| compound | symmetry | case | theory | remark | result | experimental value |
|---|---|---|---|---|---|---|
| monoclinic Ga2ZnCu2Se5 | Cm, monoclinic | - | DFT (PBEsol) | without LO-TO splitting | ω_max(Γ) 262 cm-1 | - |
| tetragonal copper(I) tetrabromoaluminate | I-4, tetragonal | - | DFT (PBEsol) | without LO-TO splitting | ω_max(Γ) 378 cm-1 | - |
| 2H-CuYO2 | - | biaxial ε∥ = +1%, (0001) plane | GW (G₀W₀@r²SCAN) | - | theoretical electronic band gap 3.64 eV | unstrained CuYO2 (phase not stated): optical gap 3.5 eV |
| hexagonal InGaO3 | P63/mmc | +0.8% biaxial strain in the (11-20) plane | DFT (PBEsol) | - | min. optical phonon freq. at Γ (imag. as negative) 81.13 cm-1; mean κ_lat (T = 300 K) 19.88 W/mK; phonon thermal conductivity perpendicular to the c-axis at 300 K 20.96 W/mK; lattice thermal conductivity κL along c at 300 K 17.71 W/mK; Tr(κL)/3 at 300 K with zero isotopic mass variance 19.96 W/mK | - |
| Hf2PSe2 | R-3m | - | rVV10 | - | theoretical electronic band gap 0.00 eV | - |
| monoclinic copper(I) selenide | C2/m, monoclinic | lattice fixed to that of Cu2Te | PBEsol+D3(BJ) | - | near-Fermi-level density of states (DOS, window half-width ≈ 0.2 eV) 0.125 states/eV per atom | - |
| VNi6Bi | P4/mmm | -2% biaxial strain in the (001) plane | SevenNet-0 (machine-learned potential) | without LO-TO splitting | ω_max(Γ) 264 cm-1 | - |
| tetragonal RuNi | P4/mmm, tetragonal | - | PET-OMat-S (machine-learned potential) | - | enthalpy of formation 0.17 eV per atom | - |
| rhombohedral Mg4STe3 | R3m, rhombohedral | - | DFT (PBEsol) | - | min. optical phonon freq. at Γ (imag. as negative) 28.36 cm-1; one-third of the trace of the high-frequency dielectric tensor 5.373; direction-averaged n(0) 2.318; birefringence n∥ − n⊥ relative to the optic axis -0.008 | - |
| hexagonal aluminum antimonide | P63/mmc, hexagonal | biaxial ε∥ = +2%, (0001) plane | HSE06 hybrid DFT | doubtful | strain energy 5.207 meV atom⁻¹ | - |
| orthorhombic SnGeC | F222, orthorhombic | - | HSE06 hybrid DFT | - | average volume per atom 18.8 Å³/atom | - |
| tetragonal MoNb7Ta4 | I4/mmm, tetragonal | - | SevenNet-0 (machine-learned potential) | - | average volume per atom 18.0 Å³/atom | - |